DFT results

* boron nitride, Si_N in a sheet, 1 of 16 replaced: LDA (remark: doubtful) conduction band minimum below the vacuum level 4.9 eV
* Zn5C2Te [P31m], neutral Zn vacancy (site 2 of 2), under -2% of biaxial strain in the (0001) plane (on the ordered crystal's own axes), 24-atom cell: PBE average outward breathing displacement of the defect's nearest neighbours 0.044 Å, maximum host-atom displacement Δr_max 0.319 Å
* B1 lead selenide: PBE highest Γ-point phonon frequency of the simulation cell 81.61 cm^-1
* CaSeO4 [I41/a], (001) surface, 11.6 Å film: PBE E_vac − E_VBM 7.6 eV
* Pt1 Si1 Zr1 [F-43m]: PBE unit-cell edge length a 6.131 Å, crystallographic density Dx 9.063 g/cm3, average distance from each atom to its closest neighbor 2.655 Å, minimum atomic pair distance r_min 2.655 Å
* MgScAlO4 [R3m], neutral Al-on-Sc antisite, 28-atom cell: PBEsol theoretical width of the largest electronic gap close to EF 3.593 eV, theoretical HOMO-LUMO gap 3.593 eV
* C1 Ge10 Si1 Sn4 [Pm]: PBEsol ΔEf 0.2 eV atom⁻¹
* Co1 Fe2 Ni1 [P4/mmm]: MACE-MPA-0 (machine-learned potential) elastic stiffness coefficient c44 95.50 GPa, Poisson's ratio (Voigt–Reuss–Hill average) 0.350, polycrystalline longitudinal elastic wave velocity vl 5.133 km s⁻¹, polycrystalline transverse sound velocity 2.465 km s⁻¹, Debye temperature from elastic constants 365.2 K
* Ge1 Si7 [P3m1], V_Si^0 (site 3 of 7), Ge-rich environment, 32 atoms per supercell: PET-OMat-S (machine-learned potential) (remark: doubtful: the cell, or its vacuum, may be too small for this result) formation energy E_f 2.8 eV
* ScAlO3 [C2/m], (001) surface, 12.8 Å film: PBE conduction band minimum below the vacuum level 2.2 eV
* Ge1 N4 Si2 [P1], Sb_Ge (site 2 of 4), 1 of 4 replaced: PBE unit-cell edge length a 5.840 Å, cell length b 8.080 Å, lattice parameter c 8.062 Å, average distance from the dopant site to its 4 nearest neighbors 2.067 Å, ΔV_atom/V_atom 2.833 %
* Sc4InB2N7 [Cm]: PET-OMAD-S (machine-learned potential) V/N 11 Å3/atom